Crystal, Space group, Case, Method, Remark, Result
Ba2TeS5, No. 35, -, DFT (r2SCAN), -, volume 26.5 Å³/atom
Li2BaSrF6, P4/mmm, "Cd substituting for Li, 12.5% Cd", DFT-PBEsol, -, net spin moment of the cell 1.001 μB; largest spin moment on one atom 0.245 μB
tantalum niobium nitride TaNbN2, No. 174, "W_{Ta} (3-fold site), with 16.7% tungsten", AM05, -, density of states within about 0.4 eV of the Fermi level 0.198 states/eV per atom
NbCo2Al, P4/mmm, "(110) surface, 5.9 Å film", DFT-PBE, -, mean distance to the nearest neighbour 2.515 Å; distance between the film's outermost nuclei 4.445 Å; shortest distance between two atoms 2.462 Å
BAlSb2, No. 160, "neutral Va_{Sb} (next to 1 Al and 3 B), 28-atom supercell", DFT-PBE, -, mean outward shift of the defect site's first shell of neighbours 0.240 Å; largest shift of a host atom 0.648 Å
WSiC2, No. 160, "(11-20) surface, film 6.2 angstroms in thickness", DFT-PBE, -, mean distance to the nearest neighbour 1.884 Å; distance between the film's outermost nuclei 4.903 Å; shortest distance between two atoms 1.805 Å
aluminum niobate (AlNbO4), No. 60, "(010) surface, film 16.9 angstroms in thickness", hybrid DFT (HSE06), -, theoretical band gap 4.17 eV
zirconium ruthenium nickel silicide ZrRuNiSi2, No. 119, "neutral Va_{Si}, 25-atom supercell", DFT (r2SCAN), -, density of states within about 0.4 eV of the Fermi level 0.541 states/eV per atom
Cd2SeTe, P3m1, "As substituting for Se, 1 in 9", PET-OMAD-S+D3(BJ) (machine-learned potential), -, substitution energy 1.47 eV
Janus PtSSe, No. 156, "two-dimensional structure, N = 3 layers", rev-vdW-DF2, doubtful, work function 4.44 eV
Mo3Se5S, -, two-dimensional structure, Stillinger-Weber (force field), doubtful: the cell and its end members may not have kept one structure, energy of mixing from MoSe2 and MoS2 as such sheets 5.779 meV/atom
lanthanum yttrium oxide La3YO6, No. 156, "F_{O} (site 4 of 6), 1/18 substitution", DFT-PBEsol, -, substitution energy 0.95 eV